First-principles data

r2SCAN gives MnNaSb [#129] a T<sub>CW</sub> of -1810 K and a minimum spin-wave velocity of 9.7 km/s.